Calculated properties

crystal & symmetry & system & theory & remark & surface energy σ [J/m^2] \\
\hline
Ni2InSn2 & Pmmn & (100) surface, 8.8 Å film & rev-vdW-DF2 & doubtful: it includes the strain energy of another functional's geometry & 0.79 \\
Cd3S2Te(010) slab & Fdd2, orthorhombic & 19.2 Å film & hybrid DFT (HSE06) & - & 0.28 \\
Ba2Zn2Al & C2/m & (010) surface, 9.9 Å film & MACE-MPA-0 (machine-learned potential) & - & 0.45 \\
Ti6In2O & P-3m1 & (10-10) surface, 15.2 Å film & hybrid DFT (HSE06) & doubtful: it includes the strain energy of another functional's geometry & 1.79 \\
Nb2Rh(100) slab & I4/mcm, tetragonal & 12.4 Å film & DFT (r2SCAN) & - & 2.50 \\
NbW8(100) slab & I4/mmm, tetragonal & 19.0 Å film & WC & doubtful: it includes the strain energy of another functional's geometry & 4.51 \\
CaCuP2(001) slab & Cmcm, orthorhombic & 12.8 Å film & hybrid DFT (HSE06) & doubtful: it includes the strain energy of another functional's geometry & 0.34 \\
CoRuScZr(110) slab & F-43m, cubic & 6.7 Å film & DFT-PBEsol & - & 2.16 \\
nickel monotelluride(11-20) slab & R3m, rhombohedral & 10.3 Å film & DFT (r2SCAN) & - & 0.51 \\
ordered Nb2BSn0.5Ge0.5(11-20) slab & P-6m2, hexagonal & 6.5 Å film & r2SCAN+SOC & doubtful: it includes the strain energy of another functional's geometry & 2.51 \\
ScCoP & Pnma & (010) surface, 9.3 Å film & DFT (LDA) & doubtful: it includes the strain energy of another functional's geometry & 2.47 \\
Ti2Ta2Ru3Cu & R3m & (11-20) surface, 10.9 Å film & r2SCAN+D3(BJ)-ATM & doubtful: it includes the strain energy of another functional's geometry & 2.50 \\
ordered In0.75Al0.25N(11-20) slab & R-3m, rhombohedral & 8.0 Å film & PBEsol+D3 & doubtful: it includes the strain energy of another functional's geometry & 2.13 \\
InAlN2 & Pna21 & (010) surface, 13.3 Å film & AM05 & doubtful: it includes the strain energy of another functional's geometry & 1.89 \\
CsCl-type AgLa(110) slab & Pm-3m, cubic & 8.0 Å film & MS0 & doubtful: it includes the strain energy of another functional's geometry & 0.80 \\
PtRb2Te2(100) slab & Immm, orthorhombic & 10.0 Å film & r2SCAN+SOC & - & 0.70 \\
RhSi2Y2(100) slab & P4/mbm, tetragonal & 9.7 Å film & N12 & doubtful: it includes the strain energy of another functional's geometry & 1.99 \\
Al2GaHf3NiPd2(010) slab & Amm2, orthorhombic & 18.2 Å film & r2SCAN+rVV10 & - & 2.40 \\
ordered ZnS0.5Te0.5(11-20) slab & R3m, rhombohedral & 8.1 Å film & DFT (r2SCAN) & - & 0.26 \\
In3Te & Pnma & (001) surface, 9.7 Å film & BEEF-vdW & doubtful: it includes the strain energy of another functional's geometry & 0.23 \\
Ga2Ni4SrY2(110) slab & C2/m, monoclinic & 7.6 Å film & DFT (LDA) & doubtful: it includes the strain energy of another functional's geometry & 1.58 \\
F3KLi2(100) slab & I4/mmm, tetragonal & 9.4 Å film & PET-MAD-S 1.6 (machine-learned potential) & - & 0.53 \\
ordered InP0.5Sb0.5(001) slab & P2_1/m, monoclinic & 10.8 Å film & DFT-PBEsol & - & 0.31 \\
CaMgAuIn & Cmc21 & (010) surface, 5.2 Å film & DFT (r2SCAN) & - & 0.82 \\